First-principles data

| Crystal | Symmetry | Case | Functional | Remark | Local p-channel spin population (PAW-sphere projection) [electrons] |
|---|---|---|---|---|---|
| monoclinic ZrO2 | - | defect pair of interstitial O and H in an interstitial position (O(i)–H(i)), charge 0, spin 1/2, about C1 symmetry, nucleus: O with 3 Zr at 2.04 to 2.13 Å, 2.38 Å from the atom with the most spin | HSE06 hybrid DFT | this charge is never the stable one | 0.062 |
| wurtzite AlN | P63mc | As on N's site, charge +2, spin 1, about Cs symmetry, nucleus: N with 4 Al at 1.85 to 1.91 Å, 3.13 Å from the atom with the most spin, mean of 2 alike | HSE06 hybrid DFT | - | 0.071 |
| InGaZnO4 | P2/m, monoclinic | defect pair of F in an interstitial position and substitutional Sn on the Ga site (F(i)–Sn(Ga)), Ga and Zn ordered in rows, charge +1, spin 1/2, about Cs symmetry, nucleus: O with 2 Ga at 1.81 to 2.01 Å, with the most spin | HSE06 hybrid DFT | - | 0.464 |
| ordered Hf0.5Zr0.5O2 | Pc, monoclinic | interstitial O (O(i)), polar orthorhombic phase, Hf and Zr in alternate (001) planes, charge -1, spin 1/2, about C1 symmetry, nucleus: O with 1 Zr at 2.05 Å and 2 Hf at 2.05 to 2.19 Å, 2.37 Å from the atom with the most spin | HSE06 hybrid DFT | this charge is never the stable one | 0.015 |
| quartz (SiO2) | P3221, trigonal | defect pair of substitutional P on the Si site and substitutional As on the Si site (PSi–AsSi), charge +1, spin 1/2, about C1 symmetry, nucleus: O with 1 P at 1.52 Å and 1 As at 2.01 Å, 2.01 Å from the atom with the most spin | HSE06 hybrid DFT | this charge is never the stable one | 0.183 |
| monoclinic HfO2 | P21/c | As on O's site, charge +2, spin 1/2, on the O site with 3 Hf at a mean 2.08 Å, about C1 symmetry, nucleus: O with 4 Hf at 2.05 to 2.29 Å, 2.54 Å from the atom with the most spin | HSE06 hybrid DFT | this charge is never the stable one | 0.019 |
| alpha-Al2O3 | - | defect pair of an O-site vacancy and substitutional C on the O site (VO–CO), charge -1, spin 1/2, about C1 symmetry, nucleus: O with 4 Al at 1.86 to 1.97 Å, 1.97 Å from the atom with the most spin | HSE06 hybrid DFT | - | 0.019 |
| 4H-SiC | - | N in an interstitial position (N(i)), 4H polytype, charge +2, spin 1/2, about Cs symmetry, nucleus: N with 1 C at 1.27 Å and 2 Si at 1.84 Å, part of the defect and with the most spin | HSE06 hybrid DFT | - | 0.338 |
| Si2N2O | Cmc21 | Al on Si's site next to interstitial H, charge +1, spin 1/2, about C1 symmetry, nucleus: N with 2 Si at 1.77 Å and 1 Al at 1.88 Å, with the most spin | HSE06 hybrid DFT | - | 0.486 |
| rutile TiO2 | P42/mnm | vacancy of O, charge +1, spin 1/2, about Cs symmetry, nucleus: O with 3 Ti at 1.75 to 2.03 Å, 2.03 Å from the atom with the most spin | HSE06 hybrid DFT | the defect's images may have set the spin's place; its structure isn't quite that of the measured centre | -0.009 |
| cubic Y2O3 | Ia-3, cubic | Y-site vacancy (VY), charge +2, spin 3/2, on the Y site with 6 O at a mean 2.28 Å, about C2 symmetry, nucleus: O with 3 Y at 2.28 to 2.40 Å, with the most spin, mean of 2 alike | HSE06 hybrid DFT | the state is in doubt; the ground state is unsure | 0.694 |
| β-Si3N4 | P63/m, hexagonal | interstitial N (N(i)), charge -2, spin 1/2, about C1 symmetry, nucleus: N with 3 Si at 1.76 to 1.83 Å, part of the defect and with the most spin | HSE06 hybrid DFT | this charge is never the stable one | 0.386 |
| MgO | Fm-3m, cubic | O-site vacancy (VO), charge +1, spin 1/2, about Oh symmetry, nucleus: O with 6 Mg at 2.08 to 2.14 Å, 2.08 Å from the atom with the most spin, mean of 12 alike | HSE06 hybrid DFT | - | 0.013 |
| bixbyite In2O3 | Ia-3, cubic | defect pair of an In-site vacancy and substitutional Mg on the In site (VIn–MgIn), charge -1, spin 1/2, on the In site with 6 O at a mean 2.18 Å and the In site with 6 O at a mean 2.19 Å, about C1 symmetry, nucleus: O with 1 Mg at 2.15 Å and 3 In at 2.17 to 2.20 Å, 2.78 Å from the atom with the most spin | HSE06 hybrid DFT | - | 0.014 |
| rutile SnO2 | P42/mnm, tetragonal | substitutional Ti on the Sn site (TiSn), charge +1, spin 1/2, about C2v symmetry, nucleus: O with 1 Ti at 1.97 Å and 2 Sn at 2.09 Å, 2.79 Å from the atom with the most spin, mean of 4 alike | HSE06 hybrid DFT | - | 0.021 |
| wurtzite ZnO | P63mc | Cu on Zn's site next to a vacancy of Zn, charge +1, spin 2, about C1 symmetry, nucleus: O with 3 Zn at 1.90 to 1.91 Å, 3.77 Å from the atom with the most spin | HSE06 hybrid DFT | the ground state is unsure; sensitive to the k-mesh | 0.063 |
| wurtzite GaN | P63mc, hexagonal | defect pair of H in an interstitial position and substitutional Fe on the Ga site (H(i)–Fe(Ga)), charge 0, spin 2, about Cs symmetry, nucleus: N with 3 Ga at 1.92 to 1.94 Å and 1 Fe at 1.94 Å, 1.94 Å from the atom with the most spin | HSE06 hybrid DFT | - | 0.052 |